DFT results

thallium(I) molybdate (Fd$\bar{3}$m) was studied in DFT-r2SCAN, where its mass density equals 7.10 g/cm^3, its energy above the convex hull of competing phases equals 41 meV/atom and its cohesive energy of the solid equals 4.66 eV atom⁻¹. LiSn$_{3}$ (Pm$\bar{3}$m) was studied in isotropic Eliashberg theory in r2SCAN, where its r2SCAN-based critical temperature within the isotropic Migdal–Eliashberg formalism equals 8.9 K. LiHg$_{2}$In (Fm$\bar{3}$m) was studied in DFT (LDA), where its net magnetization equals 0.00 Bohr magnetons per atom. Na$_{2}$MgGeS$_{4}$ (I$\bar{4}$2m) was studied in DFT-r2SCAN, where its net magnetization equals 0.00 Bohr magnetons per atom. Tl2TiO3 (Pnma) was studied in HSE06, on the structure from r2SCAN+rVV10, of the electrons alone, at long wavelengths, where its n$_{HSE06}$ equals 2.373 and its optical birefringence from the HSE06 hybrid functional equals 0.035. Within DFT-PBEsol, ordered PtTe$_{0.5}$Se$_{0.5}$ (R3m) is found to have a smallest principal value of the phonon-limited resistivity tensor at 300 K of 12.63 micro-ohm cm, an electrical resistivity anisotropy ratio (max/min) of 1.98, a Ziman resistivity ρ$_{e}$-ph at T = 77 K of 2.93 micro-ohm cm, a temperature coefficient of resistivity (TCR) due to electron-phonon scattering at 300 K of 0.35 % per K, an electron momentum relaxation time at 300 K (Drude model) of 8.7 fs and an unscreened plasma energy ħω_p calculated with the PBEsol functional of 6.08 eV. BiTe$_{2}$ (P$\bar{3}$m1) (wavelength: 250, thickness: 10) was studied in DFT-PBEsol, where its smallest eigenvalue of the plasma frequency tensor equals 7.40 eV, its second-largest principal plasma energy ħω_p as a fraction of the largest equals 0.86, its optical reflectivity at a wavelength of 250 nm equals 48 %, its plasmonic FOM (−Re ε/Im ε) at 250 nm equals 1.14, its CIE 1976 lightness (L*) equals 94 and its redness (a*) equals 0.00. Within DFT-r2SCAN, RuBe$_{3}$ (Pmmn) is found to have a volume of 9.2 A^3/atom. Within DFT-HSE06, yttrium niobate (I4$_{1}$/amd) is found to have a net magnetization of 0.00 Bohr magnetons per atom. Within DFT-r2SCAN, kotulskite (PdTe) (P63/mmc) is found to have a net magnetization of 0.00 Bohr magnetons per atom. Within DFT-r2SCAN, CaNiAl$_{9}$ (P6$_{3}$/mmc) is found to have a r2SCAN plasma frequency of 4.75 eV, a ρ(300 K) for 8 nm × 8 nm wire from r2SCAN of 29.0 micro-ohm cm, a r2SCAN electron-phonon resistivity at 77 K in the Ziman approximation of 2.15 micro-ohm cm, a phonon-limited temperature coefficient of resistivity α (r2SCAN, 300 K) of 0.383 % per K, a Drude relaxation time at 300 K (r2SCAN) of 13.3 fs and an electrical resistivity anisotropy ratio (max/min) of 1.21. Within DFT-HSE06, RbNaO (P4/nmm) is found to have a computed minimum direct energy gap of 3.93 eV. Within DFT-PBEsol, PdPb (P6$_{3}$/mmc) (wavelength: 633, thickness: 10) is found to have a smallest eigenvalue of the plasma frequency tensor of 5.38 eV, an optical reflectivity at a wavelength of 633 nm of 75 %, a plasmonic FOM (−Re ε/Im ε) at 633 nm of 1.42, a CIE 1976 lightness (L*) of 86, a redness (a*) of 1 and a CIE 1976 colour parameter b* of 11. sodium thioantimonate(III) (R3m) was studied in DFT-r2SCAN, where its electron DOS mass equals 1.52 m0, its m*$_{e}$ along the lightest axis equals 0.61 m0, its heaviest principal electron mass equals 0.85 m0, its energy of the next band above the CBM at the same k-point, relative to the CBM equals 0.52 eV, its m*$_{DOS}$,h equals 9.92 m0 and its smallest principal effective mass of holes equals 2.87 m0. sulvanite-type copper tantalum selenide was studied in r2SCAN+rVV10, where its pressure coefficient of the mean refractive index equals 36.52 10⁻³ per GPa, its max. stress optical coefficient (SOC) equals 19.04 per TPa, its largest longitudinal-mode acousto-optic figure of merit equals 54.8 10⁻¹⁵ s³/kg and its Brillouin figure (n⁷p²/ρv)_max equals 1562 10⁻⁹ m² s/kg. Within DFT-PBE, CaCdN (P4/nmm) is found to have a mass density of 5.12 g/cm^3, an energy above the convex hull of competing phases of 46 meV/atom, a cohesive energy of the solid of 3.05 eV atom⁻¹ and a D(E$_{F}$) of 0.44 per eV per atom. Experimentally, ScPO4 (I41/amd) has a linear thermal expansion coefficient of 5.5 10⁻⁶/K (zircon, 293 to 1473 K, average over axes, high-temperature XRD). Within DFT-r2SCAN, zircon-type scandium orthophosphate is found to have a r2SCAN full-QHA average linear CTE at 300 K of 5.9 ppm/°C, a r²SCAN fraction of the positive part of CTE(300 K) compensated by modes with γ$_{i}$ < 0 of 0.0 % and an abs(mean α$_{L}$(300–1000 K) − 5 × 10⁻⁶/K) by r²SCAN of 2.1 ppm/°C. Pd5TlAs (P4/mmm) was studied in phonons alone in PBEsol, at 300 K, where its electron mean free path at 300 K equals 29.9 nm. CuTh$_{2}$Te$_{6}$ (Pm) was studied in r2SCAN+rVV10, where its formation enthalpy equals -0.99 eV atom⁻¹. Within r2SCAN+rVV10, LiCaP (Pnma) is found to have a computed band gap of 1.60 eV. Within DFT-r2SCAN, ZnIn2Se3S (Amm2) is found to have a CBM effective mass of 0.16 m0. Within DFT-PBEsol, SrTl$_{3}$ (Pm$\bar{3}$m) (compare: mixture) is found to have a volume V from the PBE functional revised for solids (PBEsol) of 29.01 A^3/atom and a formation energy calculated with the PBEsol functional of -0.295 eV atom⁻¹. Within r2SCAN+rVV10, RbSc$_{4}$Se$_{5}$ (P$\bar{6}$m2) is found to have a volume of 22.7 A^3/atom. Within vdW-DF-cx, SrCaCu$_{2}$O$_{4}$ (Amm2) is found to have a net magnetization of 0.00 Bohr magnetons per atom.